According to HSE06 on r²SCAN geometries, an O atom (bonded to 1 In, 1 Ga and 1 Zn; 3.19 Å from the defect) at an O vacancy holding one H (charge -1; as H on metal; the missing O was bonded to 2 In and 2 Zn; nearest metals In at 2.0 Å, Zn at 2.0 Å, In at 2.5 Å, Zn at 2.8 Å and Ga at 3.6 Å) in amorphous InGaZnO4 (remark: such values missed their lab check; a learned potential made the glass; it may ionize in a larger cell; metals trap two of the electrons, and in HSE06 such forms are almost never as stable as charge +1) has a C_Q (e²qQ/h) of ¹⁷O of 5.20 MHz.